DFT results

gaseous Rh(Me-amd)(CO)2, name: dicarbonyl(N,N'-dimethylacetamidinato)rhodium; ωB97M-V//ωB97X-D3(BJ); N(2p) character of the hole left by vertical ionisation: 70 %; Rh(4d) character of the hole left by vertical ionisation: 15 %; H(1s) character of the hole left by vertical ionisation: 8 %; root-mean-square radius of the orbital emptied on vertical ionisation: 1.9 Å
monoclinic ScAl<sub>7</sub>N<sub>8</sub> (scandium aluminum nitride) [Cm], boron substituting for scandium (B<sub>Sc</sub>), alloy with ordered site occupancies; r²SCAN (remark: this charge state isn't settled); Bader charge of the B atom in charge state +2: 2.24 e
clean molybdenum (110) surface, reaction Ru(tmm)(CO)3 → Ru(tmm)(CO)3* (between the inhibitors; Ru(tmm)(CO)3 = tricarbonyl(trimethylenemethane)ruthenium) at a full inhibitor layer of ethanol (bound by EtOH → C2H5O* + ½ H2; 5.9 per nm²), less one molecule per cell,, 1.54 nm² surface unit cell, gas-phase pressure of 10 Pa; transition-state theory on r²SCAN+rVV10 (remark: not checked against measurements; a lower path may exist; from a constrained structure, not a true saddle; the inhibitors move aside, over an unknown barrier; the reference layer relaxed to a lower form; the top may be a constrained point on the way into the layer; with estimated vibrations); log10 of the pre-exponential factor for the reaction from the adsorbed state in s⁻¹ at 250 °C: 13.5; log10 of the rate constant from the adsorbed state in s⁻¹ at 250 °C: 0.0
Ti(NMe2)4 adsorbed on Ge(100)-(2×1), with one Cl on each dimer atom, not dissociated, surface concentration 0.78E14 cm-2; r²SCAN+rVV10 (remark: the gap nearly closes, so it's sensitive to the cell and method; at best metastable, as a reacted form is lower in r2SCAN+rVV10); net atoms-in-molecules (Bader) charge on the adsorbate: 0.10 e; adsorbate-induced shift of the vacuum level: -0.40 eV
the gas-phase dissociative ionization e⁻ + LaOF → LaO⁺ + F + 2 e⁻; r²SCAN-D4//ωB97X-D3(BJ) (remark: not checked against measurements); thermodynamic threshold (T = 0 K): 11.42 eV
gas-phase reaction SiCl3(NEtMe) → SiHCl3 + MeN=CHMe; r²SCAN-D4//PBE0-D3(BJ) (remark: not checked against measurements); enthalpy of reaction at 298 K: 145.9 kJ/mol
β-Si<sub>3</sub>N<sub>4</sub>(0001) surface bearing 6.0 OH and 6.0 NH per square nanometer, ordered monolayer of the aminosilane C16H21NSi (O-H* + R-SiMe2(NMe2) → O-SiMe2R* + HNMe2, R = biphenyl-4-yl), 2 × 10¹⁴ molecules/cm², 1 per cell; BEEF-vdW on rev-vdW-DF2 geometries (remark: this kind of calculation missed its lab check; such changes were mostly too negative); coating-induced vacuum level shift without band bending: -1.19 eV
amorphous SiO<sub>2</sub> film on a monolayer of MoS<sub>2</sub>, S atom (bonded to 1 O at 1.57 Å and 3 Mo at 2.36 to 2.38 Å; 1.6 Å from the defect's centre; 1.2 Å into the monolayer MoS2 from the interface) at an O dangling bond (backed by one Si) (charge +1; 0.3 Å into the amorphous SiO2 from the interface) in a stack; r²SCAN ΔSCF on HSE06+D3(BJ) geometries (remark: atoms' shifts narrowly missed their lab check; one small model of the interface; atoms move off their sites); core-level S 2p binding-energy shift (relative to the mean line inside the monolayer MoS2 without the defect): 3.35 eV
adsorbate-free Ru(0001), Si atom (bonded to C and 3 Cl) of intact adsorbed Si(nPr)Cl3, at a coverage of 0.99/nm²; RPBE ΔSCF on r²SCAN+rVV10 geometries (remark: not checked against measurements; at best metastable, as a reacted form is lower); core-level Si 2p3/2 binding-energy shift (relative to Si bonded to C and 3 Cl in gaseous Si(nPr)Cl3, after adding the adsorbate-free surface's work function): -1.26 eV
gaseous Al(Me-amd), name: (N,N'-dimethylacetamidinato)aluminium; PBE0-D3(BJ)//ωB97X-D3(BJ) (remark: not checked against measurements); vertical ionization energy: 6.76 eV; adiabatic ionization energy: 6.44 eV
electron-induced dipolar dissociation of gaseous WFCl<sub>4</sub> into F⁻ and WCl<sub>4</sub>⁺; B2GP-PLYP-D3(BJ)//ωB97X-D3(BJ) (remark: not checked against measurements); thermodynamic threshold (T = 0 K): 8.97 eV
cleavage of the SiH-Si backbond by OH⁻ in water at a corner of the H-capped Si10 cage model of Si(111), 3 extra explicit H2O, [etchant] = 1 M, direct route, no adduct; B3LYP-D4/C-PCM (remark: this method missed its lab check); ΔG at 25 °C from the lower to the upper of the two points defining the ωB97M-V barrier: 82.5 kJ/mol
exchange reaction TiBr<sub>4</sub>(g) + Al(C<sub>2</sub>H<sub>5</sub>)<sub>3</sub>(g) → Ti(C<sub>2</sub>H<sub>5</sub>)Br<sub>3</sub>(g) + Al(C<sub>2</sub>H<sub>5</sub>)<sub>2</sub>Br(g); ωB97X-D3(BJ); ΔS<sub>rxn</sub> at 298 K and 1 bar: 24.1 J/(mol K); ZPE correction to ΔH<sub>rxn</sub>: 0.2 kJ/mol
amorphous In-Ga-Zn oxide (In:Ga:Zn = 2:3:1), O vacancy holding one H (charge 0; as H on metal; the missing O was bonded to 2 In, 1 Ga and 1 Zn; nearest metals In at 1.9 Å, In at 2.0 Å, In at 2.6 Å, In at 2.8 Å and Ga at 3.4 Å); HSE (remark: not checked against measurements; a learned potential made the glass); energy with respect to the mean of the two adjacent charge states (positive means this state is never stable): 1.42 eV
borosilicate glass with four B to 15 Si (modelled as Si30B8O72), one Ar atom, at one cell's bottleneck, in a ring of 7 Si, 1 B and 8 O atoms, centred 1.94 Å from the nearest atom of the undisturbed glass, closest contact Ar to O 2.65 Å, at the transition state; r²SCAN+rVV10 (remark: the glass is a bond-switching model); largest harmonic wavenumber of the guest species with the host immobilized: 250 cm⁻¹; harmonic wavenumber ν̃ of the 2nd highest guest mode in a rigid glass matrix: 150 cm⁻¹
a-SiO<sub>2</sub> terminated by OH at an areal density of 4.1 nm⁻², band of the torsion of OH bonded to Si (one mode per cell) at the reacting site before the step O-H* + SiMe2(NMe2)2 → O-SiMe(NMe2)2* + CH4, in-plane cell area of 1.5 nm²; rev-vdW-DF2 (remark: such values missed their lab check in r2SCAN+rVV10; one small patch, and a learned potential made the glass; less sure, as it couples to atoms that were held); harmonic normal-mode frequency: 508 cm⁻¹
BCl3 adsorbed on amorphous HfO2 with 6.7 F per nm², coverage 0.84 per nm², intact; r²SCAN+rVV10 (remark: not checked against measurements; one small patch, and a learned potential made the glass; the surface is metastable, as it has a lower form); adsorption energy (negative if bound): -1.52 eV
N3≡Ga• dangling bond near the Al<sub>2</sub>O<sub>3</sub>/Al<sub>0.25</sub>Ga<sub>0.75</sub>N(0001) interface, 0.9 Å into the Al0.25Ga0.75N from interface 1, the Ga face, (0001), of Al0.25Ga0.75N against Al2O3, total charge 0, reaction: Ga• + HF → Ga-F + H; r²SCAN+rVV10 + transition-state theory with a kT/h prefactor (remark: one path at one site in one model; the released atom ends up bonded, not free; the reactants have a lower arrangement; not checked against measurements); log₁₀ of the forward reaction rate (s⁻¹) including zero-point energy at 125 °C: 5.5; log₁₀ of the forward reaction rate (s⁻¹) including zero-point energy at 400 °C: 8.8
one iridium atom adsorbed on the (211) surface of iridium already carrying 5.5 hydrogen atoms per square nanometer, in-plane cell area 1.09 nm²; r²SCAN+rVV10//rev-vdW-DF2 (remark: the same calculation in rev-vdW-DF2 missed its lab check on clean surfaces); ΔE<sub>form</sub> vs. Ir(s): 1.03 eV; change in adsorption energy relative to the clean surface (positive = weaker binding): 0.52 eV
the reaction CH3CH2CH2CH3* → CH3CH2CH2CH2* + H* on Al-terminated θ-CuAl2(001); rev-vdW-DF2 (remark: not checked against measurements); reaction energy for separately adsorbed reactants and products: 0.30 eV
bare CoSi2(111), ending in a Si-Co-Si trilayer, surface Si atom (bonded to 3 Co and 2 Si, and to N of the adsorbate; 0.1 Å above the adsorbate-free surface's top heavy atom; one of 3 alike) beside intact adsorbed Hf(NMe2)4, coverage 0.91 per nm²; RPBE ΔSCF on r²SCAN+rVV10 geometries (remark: its lab check passed, but had no case like this); Si 2p3/2 binding energy (referenced to the Fermi level, calibrated to one measured line): 99.46 eV; Si 2p3/2 binding energy shift relative to the substrate peak: -0.03 eV
gas-phase protolysis Si(CH3)3(N(CH3)2) + N2H4 → Si(CH3)3(NHNH2) + HN(CH3)2; ωB97X-D3(BJ); Si–N interatomic distance for the bond that reacts in the first reactant: 1.74 Å; BO_Mayer(Si–N) of the reacting bond in reactant 1: 1.07; Hirshfeld charge of Si in the first reactant: 0.41 e; r(H-N) for the reacting bond of reactant 2: 1.02 Å; Mayer bond order of the second reactant's reacting hydrogen–nitrogen bond: 0.99
cubic Al<sub>2</sub>Y intermetallic [Fd-3m], yttrium-site vacancy (V<sub>Y</sub>); RPBE + dilute-defect thermodynamics (remark: not checked against measurements); low-T effective defect formation energy, E<sub>f</sub>^eff, for the on-stoichiometry crystal: 1.59 eV
Mo/Cu(111) (single Mo adatom, 0.25 ML N); GGA-PBEsol (remark: the same calculation in r2SCAN+rVV10 missed its lab check on metal adatoms; the adatom is metastable, as it's lower once it enters or rearranges the surface; the added element's arrangement is assumed); atomic adsorption energy with respect to the isolated atom (negative means binding): -9.071 eV
Si(001)-(2×1) slab with the remaining surface sites passivated by hydrogen, band of the symmetric Si-H stretch of SiH3 bonded to Si (one mode per cell) at the reacting site after the step Si2H6(g) → Si2H5* + H* (at the two atoms of one dimer (bare Si and bare Si)), in-plane cell area of 2.4 nm²; GGA-PBEsol (remark: not checked against measurements; the product may have lower forms; rough, from few k-points); per-cell infrared absorption intensity summed over x and y in the surface plane: 58 km/mol
reaction HI* + O* → OH* + I* on Ni/Si-terminated NiSi(010) (axes b < a < c); RPBE//rev-vdW-DF2 (remark: not checked against measurements); reaction energy for separately adsorbed reactants and products: -1.11 eV
beta-Ga<sub>2</sub>O<sub>3</sub>, carbon substituting for oxygen (C<sub>O</sub>), 3-fold Ga-coordinated O site, mean distance 1.91 Å, total magnetic moment 0 μB for q = +4 and 1 μB for q = +3, metastable configuration for q = +4; DD-r²SCAN (remark: it has rearranged away from the named sites; one charge is never the lowest (negative U); an unsure charge correction; the host also self-traps holes; such values missed their lab check); E<sub>em</sub>^vert (h⁺ capture, initial q = +3): 1.19 eV; vertical hole photoionization energy of the defect in charge state +4: 4.45 eV
rhombohedral ZnInGaO<sub>4</sub> (zinc indium gallium oxide) [R3m], manganese substituting for gallium (Mn<sub>Ga</sub>), dopant-favourable growth limit, (Δμ_Mn, Δμ_Ga) = (-2.6, -2.5) eV with respect to the elements; r²SCAN with HSE06 band edges (remark: not checked against measurements); charge-state +2 formation energy (E<sub>F</sub> at the VB maximum): -1.45 eV; charge-state +1 formation energy (E<sub>F</sub> at the VB maximum): -1.05 eV; charge-state 0 formation energy (E<sub>F</sub> at the VB maximum): -0.02 eV; formation energy for E<sub>F</sub> in the middle of the band gap: -0.02 eV
substitutional Ti at the Si site 5.4 Å below the Sc-terminated ScSi(010) surface, axes c < a < b; r²SCAN+rVV10 on rescaled rev-vdW-DF2 geometries (remark: the same calculation in rev-vdW-DF2 missed its lab check on pure metals; run without spin, though it may be magnetic); Ti_Si defect formation energy with chemical potentials from solid Ti and solid Si: 3.32 eV
monoclinic-phase (001) HfO<sub>2</sub> on top of a-SiO<sub>2</sub>, Hf atom (bonded to 2 H at 2.02 Å and 6 O at 2.10 to 2.40 Å; bonded to the added H; 1.4 Å into the monoclinic HfO2 from the interface) at an O vacancy with added 2 H (charge 0; 1.2 Å into the monoclinic HfO2 from the interface) in a stack; PBEsol ΔSCF on HSE06 geometries (remark: atoms' shifts narrowly missed their lab check; one small model of the interface; the frozen core made Hf's shifts 21% too large in test molecules); E<sub>B</sub>(Hf 4f) − mean E<sub>B</sub>(Hf 4f, interior of defect-free monoclinic HfO<sub>2</sub>): 0.51 eV; frozen-orbital (initial-state) contribution to the Hf 4f BE shift relative to the mean line of the defect-free monoclinic HfO<sub>2</sub> interior: 0.66 eV; final-state contribution to the Hf 4f core-level shift relative to the average line inside defect-free monoclinic HfO<sub>2</sub>: -0.15 eV
acid dissociation [InF<sub>2</sub>(H<sub>2</sub>O)<sub>4</sub>]⁺ ⇌ [InF<sub>2</sub>(OH)(H<sub>2</sub>O)<sub>3</sub>] + H⁺ in water; DLPNO-CCSD(T)/CBS//B3LYP-D4 plus ωB97M-V/SMD solvation with no outer waters and a literature proton hydration energy (remark: the same calculation in ωB97M-V/SMD missed its lab check; the method's mean absolute error on like measurements is 4.4 log units; a structure keeps a stray imaginary mode); pKa value at 25 °C: 4.5
hydrogen interstitial defect in amorphous In-Ga-Zn oxide of metal composition In:Ga:Zn = 1:4:1, 174-atom supercell, sample 5, E<sub>F</sub> at the CBM, referenced to ½H<sub>2</sub>; DD-PBE0 (remark: a learned potential made the glass; the activation energy is too high, to judge by measurements); E<sub>f</sub> + E<sub>m</sub> (lowest formation energy, long-range migration barrier), q = +1: 1.09 eV